DFT (r2SCAN) run on Re at the (10-12)[1-210] symmetric tilt grain boundary in hcp Ru, substituting on the most open Ru site, one solute atom per 0.69 nm² (remark: this method missed its lab check) finished: solute binding energy relative to a substitutional site in bulk Ru, negative if bound = 0.02 eV